First-principles data

DFT (PBEsol) run on D022 TiAl3 (I4/mmm), (100) surface, 7.6 Å film finished: γ_surf = 1.99 J m⁻²
DFT-LDA run on trigonal C3 Ge1 Si3 Sn1 (P3m1), substitutional nitrogen impurity at the carbon site (next to 3 Si and 1 Sn), 16.7% N doping finished: average DOS within approximately ±0.4 eV of the Fermi level = 0.189 states/eV per atom
r2SCAN meta-GGA run on trigonal Ge2 Si3 Sn1 (P3m1), neutral germanium monovacancy (site 1 of 2), supercell of 24 atoms (remark: doubtful) finished: net spin magnetic moment per cell = 0.444 μB, largest local magnetic moment (spin contribution) = 0.100 μB
WC run on trigonal Al2 Ni1 (P-3m1) finished: average DOS within approximately ±0.4 eV of the Fermi level = 0.436 states/eV per atom
PW91 run on orthorhombic Ag3 Cu3 In2 (Pmm2) (remark: doubtful: it includes the strain energy of another functional's geometry) finished: formation energy from the elements = 0.18 eV atom⁻¹
DFT (PBE) run on Li2HfO3 (C2/c), (010) surface, 8.9 Å film finished: ionization potential = 5.60 eV
SevenNet-0 (machine-learned potential) run on orthorhombic Co1 Fe1 Ni1 (0 1 0) surface (Imm2), film thickness 7.0 Å finished: γ_surf = 2.13 J m⁻²
SevenNet-0 (machine-learned potential) run on Mg2SnSiN4 (I-4) finished: formation energy from the elements = -0.77 eV atom⁻¹
r2SCAN meta-GGA run on tetragonal Ga6 Nb1 Ta1 (P4/mmm), substitutional cadmium impurity at the gallium site (next to 8 Ga and 4 Ta), on 1 of 24 sublattice sites finished: a-axis length = 3.810 Å, c lattice constant = 8.708 Å, mean dopant-site bond length (CN = 12) = 2.854 Å, relative change in volume per atom = 1.281 %
DFT (PBEsol) run on tetragonal C2 Hf1 Ti1 (P4/mmm), substitutional oxygen impurity at the carbon site (next to 2 Hf and 4 Ti), on 1 of 16 sublattice sites finished: ΔE_sub = -4.54 eV
HSE06 hybrid DFT run on monoclinic Ca1 Cl6 Mg2 (C2/m) finished: computed direct band gap = 6.545 eV
DFT (PBE) run on InGaAl2N4 (P3m1), Y substituting for In, 1 in 4 finished: a-axis length = 3.256 Å, c lattice constant = 10.72 Å, mean dopant-site bond length (CN = 4) = 2.181 Å, relative change in volume per atom = 0.834 %
DFT (PBE) run on monoclinic Ge1 Si1 Ti1 (C2/c) (remark: doubtful: it includes the strain energy of another functional's geometry) finished: formation energy from the elements = -0.46 eV atom⁻¹
r2SCAN meta-GGA run on rhombohedral Cd2 Hg1 S5 Zn2 (R3m), substitutional copper impurity at the zinc site (site 2 of 2), on 1 of 8 sublattice sites finished: net spin magnetic moment per cell = 0.989 μB, largest local magnetic moment (spin contribution) = 0.384 μB
DFT (PBE) run on tetragonal Al1 Cu1 (P4/mmm) finished: ρ_0λ along c = 5.946 10⁻¹⁶ Ω m²
DFT (PBE) run on Li2NbBiO6 (R-3), (11-20) surface, 10.4 Å film finished: EA = 6.12 eV